{"compound": "O6PbSr2Zr", "space_group": "Amm2", "method": "PBEsol", "ρ_calc [g/cm³]": 6.427, "mean distance to the closest neighbouring atom [angstrom]": 2.169, "a [angstrom]": 8.337, "b [angstrom]": 5.916, "lattice parameter c [angstrom]": 5.969, "mean bond length between the Pb site and its 4 nearest neighbours [angstrom]": 2.108}